DD-RSH-CAM gives a Pt dopant on a Hf site in HfZrO4 [P21] (ordered phase of the alloy) a d_min(Pt–O), q = +2 of 1.94 Å, a Pt dopant offset from the lattice site at q = +2 of 0.40 Å, a d_min(Pt–O), q = +1 of 1.96 Å, a Pt dopant offset from the lattice site at q = +1 of 0.38 Å, a d_min(Pt–O), q = 0 of 1.98 Å and a Pt dopant offset from the lattice site at q = 0 of 0.34 Å.
r2SCAN predicts that a Pt dopant on a Ti site in tetragonal perovskite BaTiO3 (remark: the perfect host is probably unstable at 0 K) has a d_min(Pt–O), q = +3 of 1.93 Å, a Pt dopant offset from the lattice site at q = +3 of 0.16 Å, a d_min(Pt–O), q = +2 of 1.92 Å, a Pt dopant offset from the lattice site at q = +2 of 0.15 Å, a d_min(Pt–O), q = +1 of 1.98 Å and a Pt dopant offset from the lattice site at q = +1 of 0.14 Å.
r2SCAN predicts that a Pt dopant on a Te site in α-TeO2 (remark: this charge state isn't settled) has a d_min(Pt–O), q = +3 of 1.92 Å, a Pt dopant offset from the lattice site at q = +3 of 0.79 Å, a d_min(Pt–O), q = +1 of 1.84 Å, a Pt dopant offset from the lattice site at q = +1 of 0.42 Å, a d_min(Pt–O), q = 0 of 1.86 Å and a Pt dopant offset from the lattice site at q = 0 of 0.50 Å.